DFT results

Compound, Symmetry, Method, Result
tetragonal Ca2AgZn3Sn4, P-4m2, r2SCAN meta-GGA, volume 23.6 Å³ per atom
orthorhombic BaCu5P3, Cmcm, r2SCAN meta-GGA, wavelength (dip in reflectance) 720 nm; reflectance (dip in reflectance) 31 %
hexagonal NaNbS2, P63/mmc, r2SCAN shifted to the HSE06 gap, calculated onset above band gap 0.65 eV; onset of direct absorption at 10 per μm 1.79 eV; efficiency of an ideal solar cell 0.5 μm thick by direct absorption 15.2 %
tetragonal Ag5Zn, P4/mmm, r2SCAN meta-GGA, reflectance (450 nm) 89 %; reflectance (550 nm) 94 %; reflectance (633 nm) 94 %; reflectance (650 nm) 94 %
tetragonal Y3Cu, P4/mmm, r2SCAN meta-GGA, "electrons per atom (filled shells, Y 4d) 2.1; band centre from the Fermi level (filled shells, Y 4d) -1.19 eV; electrons per atom (filled shells, Cu 3d) 9.7; band centre from the Fermi level (filled shells, Cu 3d) -3.10 eV"
orthorhombic ZrTi2Bi, Cmcm, r2SCAN meta-GGA, "electrons per atom (filled shells, Zr 4d) 3.2; band centre from the Fermi level (filled shells, Zr 4d) -2.12 eV; electrons per atom (filled shells, Ti 3d) 3.0; band centre from the Fermi level (filled shells, Ti 3d) -1.37 eV; electrons per atom (filled shells, Bi 6s) 1.6; band centre from the Fermi level (filled shells, Bi 6s) -12.13 eV"
triclinic C7H12Cl3NO4, P-1, r2SCAN+rVV10 shifted to the HSE06 gap, onset of direct absorption at 1 per μm 6.12 eV; calculated onset above band gap 0.12 eV; onset of direct absorption at 10 per μm 6.84 eV; direct absorption at 589 nm 0.00 per μm; efficiency of an ideal solar cell 0.5 μm thick by direct absorption 0.0 %
C10H15CaNO9P2, P-1, r2SCAN+rVV10, elastic constant (C44) 4.1 GPa; elastic constant (C55) 26.6 GPa; elastic constant (C66) 9.7 GPa; elastic constant (C14) -2.7 GPa; elastic constant (C15) 15.1 GPa; elastic constant (C16) -3.1 GPa
SrLaAgIn, F-43m, r2SCAN meta-GGA, "electrons per atom (filled shells, In 5s) 1.4; band centre from the Fermi level (filled shells, In 5s) -5.21 eV; electrons per atom (filled shells, In 5p) 2.7; band centre from the Fermi level (filled shells, In 5p) -1.04 eV"
monoclinic C8H16Au2N8Ni, C2/m, r2SCAN+rVV10 shifted to the HSE06 gap, refractive index at 589 nm (at 46° from a) 1.81; refractive index at 589 nm (along b) 1.84; refractive index at 589 nm (at 15° from c) 2.00
MnSbS2Br, C2/m, r2SCAN+rVV10, bulk modulus 42 GPa
monoclinic Mn2Ga2Ge, C2/m, r2SCAN meta-GGA, plasma frequency 3.18 eV; rms Fermi velocity 4.23 ×10⁵ m/s; resistivity times mean free path 21.6 ×10⁻¹⁶ Ω m²; lowest plasma frequency 2.51 eV; highest plasma frequency 3.84 eV; resistivity times mean free path along best axis 14.5 ×10⁻¹⁶ Ω m²
monoclinic FrFeI3, C2/c, r2SCAN+U+rVV10, electron mass (along a) 2.6 m_e; electron mass (along c) 6.3 m_e; electron mass (along b) 13 m_e
BaAl2O4, Ama2, r2SCAN + spin-orbit coupling, valence spin splitting 0.00 meV; conduction spin splitting 0.00 meV
trigonal YZrSbO6, P-31c, r2SCAN shifted to the HSE06 gap, onset of direct absorption at 1 per μm 5.58 eV; calculated onset above band gap 0.13 eV; onset of direct absorption at 10 per μm 5.97 eV; direct absorption at 589 nm 0.00 per μm; efficiency of an ideal solar cell 0.5 μm thick by direct absorption 0.0 %
HfZr2CoCu2Al3, Amm2, r2SCAN meta-GGA, interband ε2 (0.5 eV) 57; interband ε2 (0.75 eV) 39; interband ε2 (1 eV) 34; interband ε2 (1.25 eV) 27; interband ε2 (1.5 eV) 25; interband ε2 (2 eV) 19
tetragonal CsRb2CdCl5, I4/mcm, r2SCAN+rVV10, electron mass (in the ab plane) 0.58 m_e; electron mass (along c) 0.54 m_e
monoclinic Nb6Mo3Ru, P21/m, r2SCAN meta-GGA, nearest neighbours (Nb–Ru) 2.74 Å; nearest neighbours (Nb–Mo) 2.75 Å; nearest neighbours (Nb–Nb) 2.79 Å
cubic W3Mo5, Im-3m, r2SCAN meta-GGA, volume 15.7 Å³ per atom
tetragonal Nb2CrFe, P4/mmm, r2SCAN meta-GGA, reflectance (450 nm) 58 %; reflectance (550 nm) 57 %; reflectance (633 nm) 58 %; reflectance (650 nm) 57 %
orthorhombic Mn2HfTaO8, Cmmm, r2SCAN+U, states at the Fermi level 0.15 per eV per atom
tetragonal CaLaPt, P4/mmm, r2SCAN meta-GGA, colour CIELAB (L*) 83; colour CIELAB (a*) -9; colour CIELAB (b*) 25; colour CIELAB (C*) 26
orthorhombic AgTeO2(NO3), Pbcn, r2SCAN shifted to the HSE06 gap, onset of direct absorption at 1 per μm 3.96 eV; calculated onset above band gap 0.34 eV; onset of direct absorption at 10 per μm 4.24 eV; direct absorption at 589 nm 0.00 per μm; efficiency of an ideal solar cell 0.5 μm thick by direct absorption 0.1 %
triclinic C28H46Pb, P-1, r2SCAN+rVV10, calculated least direct gap with spin-orbit coupling 2.57 eV